DFT results

RaThAs2 in R-3m / r2SCAN+rVV10 / ΔEf: -1.49 eV/atom
Ca3PdPt8 in R3m / r2SCAN / ΔEf: -0.81 eV/atom
PtNiMnNb in Pmmm / r2SCAN / volume-normalised absorption cross-section of a small spherical particle in water over 400–700 nm: 8.2 μm²/μm³ / volume-normalised absorption cross-section of a small spherical particle in water over 700–1350 nm: 2.9 μm²/μm³
AuPt2Mg3GdLa2 in Amm2, Gd-155 Moessbauer spectrometry / r2SCAN / Gd isomer shift relative to the SmPd3 source: 0.24 mm/s / Mössbauer quadrupole coupling of gadolinium: -3.16 mm/s / electric field gradient Vzz at Gd: -7.19 ×10²¹ V/m² / Gd quadrupolar asymmetry parameter ηQ: 0.42
SnAuLaSr in F-43m / r2SCAN / plasma frequency: 0.48 eV / rms Fermi velocity ⟨v_F²⟩^(1/2): 3.31 ×10⁵ m/s / ρλ: 807 ×10⁻¹⁶ Ω m²
Cu3CaBa2F14 in C2/c / r2SCAN / 46 component of the elastic stiffness tensor in Voigt notation: -0.6 GPa
Sn6NiTm2 in Cmmm / r2SCAN / volume-normalised absorption cross-section of a small spherical particle in water over 400–700 nm: 13 μm²/μm³ / volume-normalised absorption cross-section of a small spherical particle in water over 700–1350 nm: 4.1 μm²/μm³
Co9TbSi4 in I4/mcm / r2SCAN / interband contribution to ε2 at 0.5 eV: 80 / interband contribution to ε2 at 0.75 eV: 70 / interband contribution to ε2 at 1 eV: 39 / interband contribution to ε2 at 1.25 eV: 31 / interband contribution to ε2 at 1.5 eV: 27 / interband contribution to ε2 at 2 eV: 19
Cu8BaP4 in I4/m / r2SCAN / Ba 5d PDOS at EF (states/eV/Ba atom): 0.20 / Cu 3d PDOS at EF (states/eV/Cu atom): 0.16 / P 3p PDOS at EF (states/eV/P atom): 0.46
Pt2RhCo in P4mm / r2SCAN / real part of the dielectric function at 633 nm: -22 / imaginary permittivity ε″ at 633 nm: 26
Sr2LaPaO6 in P21/c / r2SCAN / energy separation between the two highest valence bands: 0.00 eV
C4H12Cl3N4O2Rh in P-1 / r2SCAN+rVV10 / mean Bader basin volume V_Bader of Rh: 12.8 Å3 / mean Bader basin volume V_Bader of C: 8.5 Å3 / mean Bader basin volume V_Bader of O: 14.5 Å3 / mean Bader basin volume V_Bader of N: 12.9 Å3 / mean Bader basin volume V_Bader of H: 4.8 Å3 / mean Bader basin volume V_Bader of Cl: 32.9 Å3
Au2Mg3 in P-3m1 / r2SCAN / λ_dip (reflectance): 720 nm / reflectance at the local minimum of the reflection spectrum: 58 %
filled skutterudite CeFe4P12 in Im-3 / r2SCAN / per-atom electron population of the occupied Ce(5d) states: 2.5 / mean energy of the filled cerium 5d states measured from the valence band edge: -4.77 eV / per-atom electron population of the occupied Ce(4f) states: 1.2 / mean energy of the filled cerium 4f states measured from the valence band edge: -1.07 eV / per-atom electron population of the occupied Fe(3d) states: 7.1 / mean energy of the filled iron 3d states measured from the valence band edge: -1.68 eV
GaRhNi2 in I-4m2 / r2SCAN / mean Bader basin volume V_Bader of Ni: 11.0 Å3 / mean Bader basin volume V_Bader of Rh: 15.5 Å3 / mean Bader basin volume V_Bader of Ga: 11.0 Å3
GaBa4O in Pmn21 / r2SCAN / net magnetization: 0.19 μB per atom
SnTi4P2S in P-6m2 / r2SCAN / per-atom electron population of the occupied Ti(3d) states: 3.0 / centre of gravity of the occupied Ti 3d states with respect to the Fermi energy: -2.54 eV / per-atom electron population of the occupied Sn(5s) states: 1.5 / centre of gravity of the occupied Sn 5s states with respect to the Fermi energy: -7.62 eV / per-atom electron population of the occupied Sn(5p) states: 2.9 / centre of gravity of the occupied Sn 5p states with respect to the Fermi energy: -2.78 eV
Au3La4Sb8 in P-4m2 / r2SCAN+rVV10 / interband contribution to ε2 at 3 eV: 14 / interband contribution to ε2 at 5 eV: 7.4
CsSrYBr6 in P-31c / r2SCAN+rVV10 shifted to the HSE06 gap / refractive index for 589 nm light polarised normal to the c axis: 1.72 / c-axis refractive index at 589 nm: 1.71
UInTlCl6 in P-31c / r2SCAN+U / U–Cl nearest-neighbor distance: 2.64 Å / In–Cl nearest-neighbor distance: 3.17 Å / Tl–Cl nearest-neighbor distance: 3.24 Å
Ga2ZnSr8 in C2/m / r2SCAN / d(log moment)/d(log volume): 5.21 / inverse volume compressibility: 16.7 GPa
KCmSiSe4 in P21 / r2SCAN+rVV10 / electric field gradient Vzz at K: 0.86 ×10²¹ V/m² / K quadrupolar asymmetry parameter ηQ: 0.37 / magnitude of CQ(K): 1.26 MHz / frequency of the uppermost K NQR line: 0.643 MHz / electric field gradient Vzz at Si: -0.85 ×10²¹ V/m² / Si quadrupolar asymmetry parameter ηQ: 0.54
Ga4ZnPt3Y2 in P-4m2 / r2SCAN / electric field gradient Vzz at Y: 5.38 ×10²¹ V/m² / Y quadrupolar asymmetry parameter ηQ: 0.07
C7H14ClNS2Sn in P-1 / r2SCAN+rVV10 shifted to the HSE06 gap / long-wavelength refractive index: 1.80 / high-frequency dielectric constant: 3.23 / n at 589 nm: 1.84 / long-wavelength Δn: 0.176 / 589 nm birefringence: 0.201 / Vd: 27
ordered Sc3PSe1.5S0.5 in C2/m / r2SCAN / volume-normalised absorption cross-section of a small spherical particle in water over 400–700 nm: 16 μm²/μm³ / volume-normalised absorption cross-section of a small spherical particle in water over 700–1350 nm: 18 μm²/μm³
Ga2ScBa in P4/mmm / r2SCAN / lightness in the CIE L*a*b* color space: 80 / CIELAB a*: 3 / b* coordinate in CIELAB colour space: 3 / CIE 1976 a,b chroma: 4
Au3Sc2La in P4/mmm / r2SCAN / density of electronic states at εF: 0.66 per eV per atom
AuLa2Si2 in C2/m / r2SCAN / per-atom electron population of the occupied Si(3p) states: 3.0 / centre of gravity of the occupied Si 3p states with respect to the Fermi energy: -2.71 eV
Ba3In8Sn3 in Immm / r2SCAN / computed band-gap energy: 0.00 eV
NiTmGe in Pnma / r2SCAN / 11 component of the elastic stiffness tensor in Voigt notation: 196 GPa / 12 component of the elastic stiffness tensor in Voigt notation: 57.6 GPa / 13 component of the elastic stiffness tensor in Voigt notation: 72.7 GPa / 22 component of the elastic stiffness tensor in Voigt notation: 231 GPa / 23 component of the elastic stiffness tensor in Voigt notation: 107 GPa / 33 component of the elastic stiffness tensor in Voigt notation: 201 GPa
Al12Ni7Y2 in P-6 / r2SCAN / density of electronic states at εF: 0.26 per eV per atom
PtScSi2 in Cmcm / r2SCAN (remark: metallic, and in good metals electrons carry most of the heat) / Pugh's ratio B/G: 2.60 / P-wave velocity VP: 5.43 km/s / sound velocity vT (shear mode): 2.74 km/s / average sound velocity: 3.07 km/s / θ_Debye: 358 K / minimal lattice thermal conductivity (k_min): 0.93 W m⁻¹ K⁻¹